Relaxed structures from a DFT study of C on Si's site near the interface of SiO2 on 4H-SiC(1-100)

They can include metastable forms and reference structures, such as a clean host or a free molecule. Learned potentials proposed many of the starting structures, and made any amorphous part.

A periodic cell (C81H4O69Si111), relaxed in r2SCAN:
265
Lattice="12.3112 0 0 0 10.0772 0 -0.1149 0.7693 25.09" pbc="T T T"
Si 7.635 5.08 0.167
Si 4.521 5.226 0.159
C 7.761 6.997 0.161
C 1.497 7.149 0.234
C 4.601 7.139 0.16
H 3.043 9.993 0.165
Si 1.479 5.258 0.309
C 10.74 6.98 0.347
Si 10.749 5.093 0.355
C 6.074 4.529 1.04
Si 6.169 7.718 1.038
Si 6.096 2.645 1.126
Si 3.025 2.747 1.118
C 9.157 4.495 1.141
Si 3.06 7.727 1.128
C 6.174 9.606 1.148
Si 12.298 2.618 1.163
Si 9.191 2.654 1.228
C -0.007 4.502 1.18
C 3.034 4.639 1.181
Si 9.212 7.708 1.169
Si 12.278 7.726 1.162
C 3.05 9.597 1.19
C 9.197 9.608 1.173
C 12.239 9.606 1.187
Si 1.505 0.164 2.036
Si 4.6 0.169 2.013
C 1.531 2.057 2.034
C 4.553 2.067 2
Si 7.668 0.151 2.081
Si 10.728 0.151 2.092
C 7.634 2.048 2.064
C 10.748 2.047 2.078
C 6.155 7.085 2.845
Si 3.049 5.225 2.944
Si 6.114 5.186 2.867
Si 9.184 5.184 2.917
Si 12.286 5.178 2.95
C 3.058 7.113 2.916
C 9.21 7.081 2.934
C 12.287 7.08 2.931
Si 1.518 2.688 3.819
Si 4.575 2.689 3.796
Si 7.654 2.683 3.826
Si 10.746 2.684 3.838
C 1.516 4.578 3.846
C 4.589 4.579 3.806
C 7.646 4.571 3.803
C 10.732 4.572 3.823
Si 1.517 7.728 3.816
Si 4.609 7.73 3.775
Si 7.669 7.712 3.802
Si 10.75 7.712 3.825
C 1.507 9.616 3.818
C 4.602 9.619 3.798
C 7.672 9.601 3.842
C 10.741 9.601 3.851
Si 3.056 0.17 4.696
Si 6.128 0.171 4.704
Si 9.206 0.167 4.729
Si 12.287 0.171 4.718
C 3.05 2.067 4.706
C 6.115 2.065 4.695
C 9.202 2.065 4.721
C 12.287 2.069 4.716
Si 1.511 5.219 5.621
Si 4.593 5.218 5.586
Si 7.661 5.216 5.588
Si 10.74 5.217 5.602
C 1.519 7.114 5.603
C 4.604 7.114 5.568
C 7.672 7.108 5.585
C 10.752 7.108 5.603
Si -0.029 2.706 6.49
Si 3.049 2.703 6.48
Si 6.126 2.701 6.465
Si 9.21 2.704 6.496
C 3.058 4.595 6.508
C 6.123 4.589 6.476
C 9.205 4.593 6.493
C 12.273 4.596 6.507
Si -0.022 7.742 6.493
Si 3.067 7.739 6.48
Si 6.137 7.741 6.469
Si 9.213 7.741 6.483
C -0.022 9.63 6.494
C 3.056 9.629 6.479
C 6.133 9.629 6.479
C 9.215 9.63 6.502
C 4.594 2.081 7.346
C 1.504 2.087 7.371
C 7.664 2.084 7.365
C 10.753 2.095 7.402
Si 1.517 10.268 7.372
Si 4.596 10.261 7.362
Si 7.671 10.268 7.369
Si 10.757 10.273 7.388
Si 6.125 5.232 8.249
C 6.146 7.124 8.243
Si 3.06 5.233 8.3
Si 9.21 5.238 8.277
Si 12.267 5.238 8.292
C -0.022 7.131 8.279
C 3.073 7.127 8.274
C 9.22 7.132 8.262
Si 1.496 2.718 9.143
Si 4.601 2.717 9.104
Si 7.663 2.722 9.136
C 7.656 4.609 9.125
Si 7.68 7.762 9.138
C 4.605 9.63 9.137
C 7.679 9.648 9.141
Si 10.755 2.734 9.194
C 1.491 4.608 9.175
C 4.615 4.607 9.195
C 10.731 4.624 9.23
Si 4.63 7.744 9.154
Si 1.526 7.76 9.152
Si 10.75 7.767 9.164
C 1.518 9.649 9.152
C 10.767 9.659 9.165
C 3.061 2.071 9.943
C 6.115 2.089 9.998
C 9.197 2.106 10.03
Si 3.07 10.249 10.021
Si 6.137 10.278 10.017
Si 9.217 10.301 10.024
C -0.008 2.131 10.12
Si -0.006 10.302 10.068
Si 7.644 5.257 10.88
C 1.536 7.157 10.934
C 7.694 7.157 10.915
Si 4.652 5.242 11.019
Si 1.479 5.269 10.95
Si 10.721 5.288 11.045
C 4.675 7.135 10.952
C 10.748 7.179 10.963
Si 3.048 2.736 11.643
Si 6.077 2.701 11.761
Si 9.206 2.716 11.807
C 3.03 4.624 11.777
C 9.117 4.595 11.815
Si 3.117 7.731 11.793
Si -0.006 7.809 11.8
Si 6.201 7.81 11.838
Si 9.216 7.847 11.795
C 3.083 9.603 11.813
C 6.148 9.687 11.794
C 9.226 9.722 11.797
Si -0.011 2.806 11.946
C 6.214 4.578 11.926
C 0.008 9.669 11.851
C 12.252 4.705 11.996
C 4.521 2.122 12.648
C 1.617 2.106 12.666
C 7.613 2.125 12.676
C 10.739 2.121 12.701
Si 1.576 10.284 12.69
Si 4.6 10.303 12.684
Si 7.672 10.327 12.694
Si 10.773 10.33 12.704
O 8.714 4.931 13.208
O 3.264 6.974 13.26
O -0.027 7.198 13.32
O 6.477 7.431 13.449
O 9.094 7.533 13.403
Si 2.966 5.382 13.482
Si 7.174 4.463 13.631
H 10.662 2.461 13.743
Si 0.052 5.613 13.709
O 7.317 2.834 13.937
O 2.127 2.58 13.97
H 4.636 9.836 14.088
Si 3.766 2.842 14.179
O 7.684 9.644 14.185
O 10.839 9.818 14.237
O 1.741 9.865 14.244
O 4.014 4.478 14.342
O 1.545 5.299 14.252
Si 7.796 8.012 14.266
O 11.355 5.391 14.966
O 6.781 5.079 15.068
O 4.173 2.251 15.606
Si 1.788 9.285 15.743
O 7.982 7.568 15.795
O 2.795 7.992 15.787
Si 11.165 9.875 15.811
O 0.228 9.064 16.143
O 11.183 1.37 16.227
Si 6.138 5.3 16.539
O 5.164 6.612 16.45
Si 11.155 5.428 16.599
O 9.976 9.162 16.595
Si 4.033 7.716 16.83
O 2.358 10.358 16.821
Si 4.11 3.054 17.02
O 10.604 3.923 17.005
Si 9.034 7.927 17.003
O 5.422 3.983 17.121
O 2.895 4.132 17.117
O 10.1 6.613 17.061
O 0.707 2.93 17.228
O 4.669 9.211 17.152
Si 11.456 2.546 17.293
O 0.361 5.497 17.292
O 7.376 5.505 17.631
Si 1.405 4.293 17.742
Si 3.637 10.325 17.823
O 4.117 1.789 18.062
O 3.269 7.214 18.173
O 8.041 8.621 18.154
C 8.019 4.929 18.664
O 11.222 1.987 18.779
O 7.827 3.606 18.817
O 1.664 4.319 19.343
O 3.255 9.653 19.261
O 8.74 5.582 19.371
Si 8.098 9.637 19.495
Si 3.355 8.046 19.562
O 9.713 9.662 19.578
O 7.731 1.221 19.792
O 4.804 7.674 20.147
Si 8.225 2.774 20.24
O 11.792 8.14 20.313
Si 11.236 2.09 20.388
O 2.124 7.582 20.469
O 7.144 8.85 20.563
O 9.752 2.622 20.735
Si 10.751 9.309 20.747
Si 1.113 4.303 20.863
O 0.032 3.105 20.988
O 11.532 10.706 21.038
O 0.382 5.73 21.102
Si 0.657 7.319 21.078
Si 6.075 7.75 21.127
O 6.713 6.275 21.308
O 7.707 3.844 21.431
O 2.352 4.062 21.93
O 9.735 8.839 21.906
Si 7.768 5.353 22.136
O 9.137 6.291 22.27
O 0.632 7.887 22.577
O 5.463 8.145 22.562
Si 9.342 7.747 23.007
O 2.949 8.933 23.114
Si 2.705 4.453 23.47
Si 4.485 8.844 23.612
O 7.374 5.246 23.733
O 4.064 5.363 23.736
Si 1.422 8.769 23.65
O 0.786 10.283 23.688
O 5.021 10.397 23.693
O 7.665 0.851 23.849
O 7.977 8.151 23.847
O 10.503 0.815 23.881
O 1.438 5.383 23.9
H 10.676 5.42 24.04
O 10.613 7.994 24.005
Si 6.185 1.055 24.54
Si 11.989 1.008 24.561
Si 9.083 1.158 24.598
O 2.836 3.217 24.56
O 5.95 2.662 24.739
O -0.099 2.628 24.768
O 9.097 2.78 24.816

A periodic cell (C81H4O69Si111), relaxed in r2SCAN:
265
Lattice="12.3112 0 0 0 10.0772 0 -0.1149 0.7693 25.09" pbc="T T T"
Si 7.638 5.095 0.188
Si 4.53 5.226 0.164
C 7.771 7.006 0.167
C 1.504 7.149 0.23
C 4.609 7.139 0.16
H 3.048 9.995 0.163
Si 1.487 5.258 0.307
Si 10.754 5.095 0.359
C 10.748 6.982 0.352
C 6.079 4.531 1.049
Si 6.175 7.723 1.039
Si 6.102 2.646 1.126
Si 3.032 2.747 1.122
C 9.163 4.498 1.145
Si 3.067 7.728 1.126
C 6.179 9.61 1.147
Si 12.304 2.619 1.161
Si 9.196 2.656 1.227
C 0 4.503 1.178
C 3.039 4.639 1.182
Si 9.22 7.715 1.171
Si 12.287 7.726 1.163
C 3.055 9.598 1.188
C 9.205 9.613 1.171
C 12.246 9.606 1.187
Si 1.511 0.165 2.036
Si 4.605 0.17 2.013
C 1.536 2.057 2.034
C 4.559 2.068 2.001
Si 7.674 0.153 2.08
Si 10.734 0.154 2.091
C 7.64 2.05 2.062
C 10.753 2.049 2.076
C 6.159 7.087 2.845
Si 3.052 5.226 2.945
Si 6.116 5.188 2.872
Si 9.188 5.186 2.92
Si 12.29 5.179 2.949
C 3.061 7.114 2.914
C 9.214 7.083 2.934
C 12.292 7.08 2.931
Si 1.521 2.689 3.818
Si 4.578 2.689 3.796
Si 7.657 2.684 3.825
Si 10.749 2.685 3.837
C 1.519 4.579 3.845
C 4.591 4.58 3.807
C 7.649 4.572 3.804
C 10.736 4.573 3.822
Si 1.521 7.729 3.816
Si 4.612 7.731 3.775
Si 7.672 7.714 3.802
Si 10.754 7.713 3.825
C 1.51 9.617 3.817
C 4.604 9.62 3.797
C 7.675 9.603 3.84
C 10.744 9.602 3.85
Si -0.022 0.172 4.717
Si 3.058 0.17 4.695
Si 6.131 0.172 4.703
Si 9.21 0.168 4.728
C -0.022 2.07 4.714
C 3.053 2.067 4.704
C 6.118 2.066 4.693
C 9.205 2.066 4.718
Si 1.512 5.219 5.62
Si 4.593 5.218 5.586
Si 7.662 5.216 5.588
Si 10.742 5.218 5.6
C 1.52 7.114 5.602
C 4.604 7.115 5.567
C 7.672 7.109 5.584
C 10.753 7.109 5.602
Si -0.029 2.707 6.488
Si 3.049 2.703 6.478
Si 6.127 2.7 6.463
Si 9.211 2.704 6.494
C 3.057 4.594 6.506
C 6.123 4.588 6.473
C 9.207 4.593 6.489
C 12.273 4.596 6.505
Si -0.022 7.742 6.492
Si 3.067 7.739 6.479
Si 6.137 7.741 6.468
Si 9.213 7.741 6.482
C -0.022 9.63 6.493
C 3.056 9.628 6.477
C 6.134 9.628 6.477
C 9.216 9.63 6.499
C 4.593 2.08 7.341
C 1.503 2.086 7.367
C 7.664 2.083 7.36
C 10.753 2.095 7.399
Si 1.517 10.268 7.371
Si 4.596 10.261 7.36
Si 7.671 10.267 7.367
Si 10.757 10.273 7.387
Si 6.123 5.231 8.245
C 6.144 7.123 8.242
Si 3.056 5.232 8.298
Si 9.209 5.237 8.273
Si 12.264 5.237 8.29
C -0.024 7.13 8.277
C 3.071 7.126 8.272
C 9.218 7.131 8.26
Si 1.492 2.718 9.14
Si 4.598 2.716 9.098
Si 7.661 2.72 9.132
C 7.655 4.607 9.117
Si 1.524 7.76 9.15
Si 7.678 7.76 9.136
C 1.515 9.648 9.15
C 4.603 9.627 9.134
C 7.678 9.646 9.139
Si 10.753 2.733 9.191
C 1.486 4.607 9.173
C 4.61 4.606 9.19
C 10.728 4.623 9.226
Si 4.627 7.742 9.152
Si 10.747 7.766 9.162
C 10.765 9.658 9.164
C 3.057 2.069 9.937
C 6.112 2.085 9.987
C 9.195 2.103 10.025
Si 3.067 10.248 10.019
Si 6.135 10.275 10.013
Si 9.215 10.299 10.025
C -0.012 2.132 10.116
Si -0.009 10.302 10.066
Si 1.472 5.269 10.949
Si 7.64 5.255 10.87
C 4.67 7.132 10.95
C 1.53 7.156 10.931
C 7.69 7.154 10.913
Si 4.646 5.239 11.013
Si 10.714 5.287 11.042
C 10.743 7.178 10.961
Si 3.041 2.734 11.636
Si 6.071 2.694 11.749
Si 9.199 2.713 11.802
C 3.022 4.622 11.772
C 9.11 4.592 11.807
Si 3.112 7.728 11.791
Si -0.011 7.81 11.796
Si 6.196 7.808 11.835
Si 9.212 7.844 11.798
C 3.079 9.6 11.81
C 0.003 9.67 11.849
C 6.145 9.684 11.791
C 9.223 9.719 11.799
Si -0.017 2.807 11.942
C 6.207 4.571 11.905
C 12.243 4.707 11.997
C 4.515 2.119 12.638
C 1.609 2.104 12.658
C 7.606 2.12 12.665
C 10.732 2.123 12.696
Si 1.572 10.282 12.687
Si 4.596 10.3 12.679
Si 7.667 10.322 12.696
Si 10.77 10.333 12.705
O 8.699 4.931 13.197
O 3.253 6.968 13.257
O -0.033 7.206 13.317
O 6.471 7.434 13.445
O 9.089 7.529 13.407
Si 2.951 5.377 13.479
Si 7.155 4.454 13.603
H 10.652 2.463 13.738
Si 0.037 5.623 13.712
O 7.298 2.832 13.918
O 2.117 2.581 13.959
H 4.634 9.837 14.084
Si 3.758 2.835 14.168
O 7.681 9.637 14.188
O 10.844 9.839 14.244
O 1.743 9.868 14.243
O 3.997 4.471 14.338
O 1.529 5.3 14.251
Si 7.788 8.004 14.27
O 6.698 5.1 14.996
O 11.337 5.432 14.974
O 4.152 2.227 15.591
Si 1.79 9.282 15.74
O 7.975 7.551 15.803
O 2.818 8.004 15.785
Si 11.169 9.87 15.818
O 0.23 9.048 16.133
O 11.182 1.349 16.283
Si 6.103 5.292 16.485
O 5.224 6.673 16.463
Si 11.123 5.424 16.605
O 9.983 9.134 16.584
Si 4.058 7.745 16.832
O 2.337 10.355 16.831
Si 4.025 3.053 16.988
O 10.579 3.918 16.971
O 2.764 4.075 17.03
Si 9.026 7.925 17.006
O 7.814 3.046 17.081
O 5.255 4.068 17.088
O 10.058 6.589 17.122
O 4.668 9.247 17.161
O 0.317 5.477 17.316
Si 11.363 2.533 17.358
O 0.619 2.882 17.448
O 7.376 5.218 17.586
Si 1.351 4.278 17.783
Si 3.616 10.339 17.833
C 7.829 3.954 17.859
O 4.065 1.814 18.061
O 3.295 7.223 18.167
O 8.052 8.62 18.171
O 10.982 2.029 18.838
O 8.299 3.884 19.11
O 3.247 9.653 19.269
O 1.735 4.392 19.355
Si 8.125 9.664 19.505
Si 3.37 8.045 19.562
O 9.739 9.643 19.582
O 7.802 1.266 19.822
O 4.824 7.689 20.148
O 11.8 8.086 20.297
Si 11.246 2.059 20.434
Si 8.347 2.779 20.354
O 2.143 7.554 20.466
O 7.156 8.886 20.569
Si 10.788 9.278 20.737
O 0.095 3.074 20.92
Si 1.155 4.297 20.861
O 9.809 2.538 21.002
O 11.616 10.654 20.996
O 0.395 5.705 21.133
Si 0.677 7.294 21.079
Si 6.1 7.76 21.122
O 6.776 6.292 21.277
O 7.753 3.837 21.524
O 2.378 4.047 21.939
O 9.77 8.827 21.904
Si 7.775 5.361 22.169
O 9.158 6.285 22.273
O 0.642 7.897 22.564
O 5.483 8.126 22.565
Si 9.366 7.746 23.011
O 2.963 8.927 23.109
Si 2.722 4.449 23.477
Si 1.434 8.77 23.645
Si 4.5 8.835 23.608
O 4.079 5.359 23.742
O 0.798 10.284 23.689
O 5.037 10.389 23.685
O 7.674 0.852 23.848
O 7.359 5.283 23.751
O 7.998 8.146 23.848
O 10.514 0.814 23.88
O 1.453 5.382 23.899
H 10.678 5.423 24.044
O 10.634 7.995 24.01
Si 6.193 1.056 24.538
Si 11.999 1.007 24.561
Si 9.092 1.162 24.594
O 2.847 3.213 24.566
O 5.956 2.663 24.738
O -0.091 2.627 24.766
O 9.104 2.784 24.814

A periodic cell (C81H4O69Si111, charge -1, net moment 1 μB), relaxed in r2SCAN:
265
Lattice="12.3112 0 0 0 10.0772 0 -0.1149 0.7693 25.09" pbc="T T T"
Si 7.659 5.111 0.13
C 7.78 7.025 0.143
Si 4.545 5.249 0.164
C 1.504 7.159 0.212
C 4.611 7.163 0.154
H 3.045 10.017 0.153
Si 10.765 5.117 0.337
Si 1.498 5.266 0.297
C 10.759 7.008 0.344
C 6.101 4.551 1.011
Si 6.183 7.744 1.029
Si 6.109 2.668 1.119
Si 3.044 2.765 1.129
C 9.172 4.519 1.114
Si 3.065 7.748 1.117
C 6.183 9.631 1.137
Si -0.002 2.634 1.15
Si 9.204 2.679 1.218
C 0.007 4.518 1.157
C 3.051 4.657 1.172
Si 9.225 7.732 1.161
Si 12.294 7.742 1.161
C 3.055 9.619 1.177
C 9.207 9.633 1.157
C 12.25 9.621 1.174
Si 1.512 0.184 2.03
Si 4.606 0.189 2.007
C 1.54 2.077 2.03
C 4.569 2.089 2
Si 7.678 0.175 2.073
Si 10.737 0.17 2.082
C 7.647 2.073 2.056
C 10.758 2.066 2.066
Si 6.133 5.211 2.847
C 6.163 7.109 2.829
Si -0.013 5.198 2.933
Si 3.056 5.248 2.935
Si 9.189 5.207 2.896
C 3.061 7.134 2.902
C 9.218 7.103 2.919
C 12.296 7.097 2.92
Si 1.52 2.711 3.82
Si 4.582 2.712 3.795
Si 7.66 2.708 3.825
Si 10.752 2.704 3.83
C 1.523 4.599 3.83
C 4.601 4.603 3.789
C 7.656 4.593 3.786
C 10.739 4.592 3.804
Si 1.52 7.747 3.807
Si 7.676 7.735 3.788
Si 10.757 7.732 3.813
Si 4.612 7.753 3.762
C 1.508 9.635 3.808
C 4.603 9.64 3.789
C 7.678 9.624 3.83
C 10.747 9.62 3.839
Si 3.055 0.193 4.688
Si 6.131 0.195 4.694
Si 9.214 0.19 4.721
Si 12.288 0.192 4.714
C 3.052 2.088 4.698
C 6.119 2.087 4.687
C 9.209 2.085 4.712
C 12.288 2.088 4.711
Si 1.511 5.232 5.608
Si 4.594 5.24 5.575
Si 7.665 5.231 5.574
Si 10.744 5.237 5.589
C 1.513 7.129 5.59
C 4.6 7.136 5.552
C 7.673 7.128 5.569
C 10.752 7.127 5.588
Si -0.028 2.726 6.485
Si 3.039 2.727 6.472
Si 6.128 2.726 6.455
Si 9.211 2.726 6.487
C 3.058 4.615 6.493
C 6.125 4.611 6.46
C 9.21 4.613 6.478
C 12.274 4.614 6.495
Si -0.028 7.76 6.487
Si 3.055 7.761 6.465
Si 6.135 7.765 6.451
Si 9.214 7.763 6.471
C -0.025 9.647 6.49
C 3.045 9.65 6.469
C 6.132 9.653 6.467
C 9.219 9.651 6.491
C 4.587 2.106 7.333
Si 4.584 10.287 7.339
C 1.497 2.102 7.375
C 7.666 2.105 7.354
C 10.755 2.111 7.405
Si 1.506 10.283 7.377
Si 7.675 10.289 7.353
Si 10.757 10.289 7.387
Si 6.119 5.258 8.228
C 6.137 7.15 8.222
C 9.215 7.151 8.249
Si 3.055 5.254 8.279
Si 9.216 5.259 8.257
Si 12.261 5.255 8.276
C 3.047 7.148 8.254
C 12.272 7.146 8.277
Si 1.486 2.73 9.148
Si 4.588 2.748 9.089
Si 7.667 2.749 9.118
C 7.657 4.635 9.103
Si 1.502 7.777 9.148
Si 4.605 7.773 9.106
Si 7.673 7.79 9.11
C 4.584 9.659 9.108
C 7.681 9.676 9.128
Si 10.758 2.748 9.2
C 1.485 4.622 9.161
C 4.608 4.633 9.176
C 10.733 4.637 9.216
Si 10.733 7.782 9.168
C 1.495 9.663 9.171
C 10.763 9.671 9.173
C 3.05 2.091 9.942
C 6.113 2.132 9.963
C 9.198 2.122 10.027
Si 3.052 10.273 10.019
Si 6.122 10.325 9.96
Si 9.223 10.319 10.029
Si -0.029 10.305 10.113
C -0.012 2.132 10.152
Si 1.471 5.273 10.931
Si 7.645 5.285 10.852
C 1.498 7.167 10.94
C 4.629 7.164 10.89
C 7.669 7.186 10.889
Si 4.644 5.271 10.99
Si 10.721 5.293 11.02
C 10.707 7.19 10.987
Si 3.047 2.752 11.642
Si 6.075 2.767 11.713
Si 6.138 7.866 11.728
C 6.12 9.74 11.711
Si 9.222 2.735 11.798
C 3.024 4.641 11.757
C 9.13 4.613 11.781
Si -0.047 7.796 11.834
Si 3.093 7.755 11.766
Si 9.155 7.87 11.822
C 3.065 9.623 11.817
C 9.22 9.743 11.815
C 6.216 4.638 11.91
C -0.035 9.662 11.934
Si -0.009 2.782 11.986
C 12.251 4.68 11.968
C 4.543 2.159 12.601
C 7.608 2.204 12.616
Si 4.599 10.342 12.645
Si 7.635 10.424 12.575
C 1.65 2.095 12.726
Si 1.559 10.267 12.728
C 10.726 2.103 12.772
Si 10.728 10.293 12.861
O 8.755 4.986 13.167
O 3.245 6.995 13.225
O 12.188 7.12 13.342
O 6.29 7.541 13.346
O 8.896 7.617 13.449
Si 2.971 5.405 13.451
Si 7.218 4.527 13.614
Si 0.053 5.529 13.666
H 10.635 2.517 13.786
O 7.338 2.893 13.9
O 2.228 2.541 14.039
O 7.561 9.834 14.081
H 4.651 9.892 14.055
Si 3.873 2.887 14.151
O 1.551 5.28 14.22
Si 7.546 8.211 14.15
O 4.043 4.53 14.305
O 1.638 9.761 14.27
O 10.703 9.746 14.448
O 11.381 5.112 14.916
O 6.937 5.196 15.06
O 4.555 2.374 15.507
O 2.763 7.798 15.718
O 7.346 8.015 15.697
Si 1.697 9.027 15.701
O 0.181 8.479 16.011
Si 11.013 9.195 15.968
O 11.241 2.837 16.268
Si 11.41 4.447 16.389
O 5.097 6.559 16.352
Si 6.368 5.566 16.546
O 9.782 8.261 16.599
Si 4.007 7.656 16.757
O 2.29 10.118 16.778
Si 4.487 3.076 16.971
Si 8.192 7.928 17.048
O 4.66 9.156 16.979
O 11.298 10.455 16.972
O 3.097 3.907 17.134
O 5.735 4.147 17.186
O 0.497 4.736 17.179
O 10.081 4.88 17.282
Si 11.819 1.827 17.405
O 7.568 6.379 17.429
O 1.088 2.224 17.559
Si 3.667 10.279 17.666
Si 1.639 3.743 17.813
O 4.328 1.691 17.864
O 7.714 9.095 18.098
O 3.313 7.232 18.163
C 9.786 4.626 18.582
O 8.866 3.651 18.735
O 11.257 2.174 18.88
O 3.353 9.707 19.163
O 1.851 4.054 19.382
O 10.28 5.229 19.493
Si 3.408 8.113 19.517
O 9.662 9.625 19.542
Si 8.054 9.877 19.523
O 7.85 1.461 19.779
O 4.855 7.76 20.132
Si 8.568 2.914 20.235
O 11.764 8.043 20.279
O 2.146 7.716 20.415
Si 11.38 2.061 20.494
O 7.129 9.077 20.611
Si 10.764 9.265 20.672
Si 1.268 4.227 20.879
O 11.668 10.598 20.911
O 9.918 2.506 21.017
O 0.591 5.692 21.002
Si 0.709 7.304 21.022
O 0.188 3.038 21.116
Si 6.119 7.885 21.119
O 7.913 4.058 21.24
O 6.87 6.452 21.224
O 9.78 8.927 21.9
O 2.494 4.039 21.953
Si 7.874 5.496 22.081
O 9.25 6.391 22.248
O 0.663 7.859 22.529
O 5.479 8.164 22.567
Si 9.406 7.838 23.01
O 2.955 8.947 23.101
Si 2.771 4.46 23.493
Si 1.42 8.761 23.621
Si 4.489 8.865 23.612
O 7.428 5.32 23.655
O 4.114 5.384 23.74
O 0.771 10.272 23.656
O 5.028 10.419 23.681
O 7.671 0.88 23.834
O 8.024 8.203 23.831
O 10.512 0.848 23.864
O 1.483 5.381 23.886
H 10.695 5.472 24.013
O 10.671 8.066 24.008
Si 6.192 1.079 24.533
Si 11.999 1.016 24.55
Si 9.091 1.185 24.586
O 2.881 3.222 24.574
O 5.962 2.687 24.729
O -0.075 2.634 24.756
O 9.101 2.806 24.802
